According to r2SCAN+rVV10, C4H2N3S2 (space group P-1) has an electron effective mass at 6° from the a axis of 1.4 m_0, a me* at 16° from the (010) plane normal of 3.2 m_0 and an electron effective mass at 5° from the normal to the ab plane of 5.0 m_0.
According to r2SCAN meta-GGA, the bismuth ruthenium oxide BiRuO4 (space group Pc) has a formation energy per atom of -1.13 eV/atom.
According to r2SCAN+rVV10, OsOF5 (space group Pnma) has a distance to the convex hull of 0.0 meV atom⁻¹, a cohesive energy per atom of 4.05 eV/atom, a density of 5.47 g cm⁻³ and a formation energy with SOC of -1.778 eV/atom.
At the r2SCAN meta-GGA level, the niobium iron phosphide Nb5Fe4P4 (space group I4/m) shows an intraband plasma frequency of 1.77 eV, an RMS Fermi velocity of 1.90 ×10⁵ m/s, a λ × ρ0 of 32.3 ×10⁻¹⁶ Ω m², a min. plasma freq. of 1.67 eV, a largest principal plasma frequency of 1.95 eV and a ρ0λ along the best axis of 26.5 ×10⁻¹⁶ Ω m².
According to r2SCAN meta-GGA, the strontium silver phosphide SrAgP (space group P63/mmc) has a modulus of rigidity (G) of 39.6 GPa, a Young's modulus E of 97.8 GPa, a Poisson ratio (ν) of 0.24, a density of 5.38 g cm⁻³, a B of 58.9 GPa and a universal anisotropy of 0.30.
At the r2SCAN meta-GGA level, the barium platinum tin silicide BaPtSnSi2 (space group I4mm) shows a dNN(Pt–Si) of 2.47 Å, a dNN(Pt–Sn) of 2.79 Å and a dNN(Ba–Sn) of 3.43 Å.
At the r2SCAN meta-GGA level, the La-Pt-Au-Sn compound LaPtAuSn2 (space group P4/nmm) shows a Bader partial charge averaged over La sites of 1.62 e, a Bader partial charge averaged over Pt sites of -1.51 e, a Bader partial charge averaged over Au sites of -0.92 e and a Bader partial charge averaged over Sn sites of 0.40 e.
According to r2SCAN meta-GGA, Y3GaC3 (space group Pmma) has a modulus of rigidity (G) of 54.4 GPa, a Young's modulus E of 135 GPa, a Poisson ratio (ν) of 0.24, a density of 4.98 g cm⁻³, a B of 87.1 GPa and a universal anisotropy of 0.15.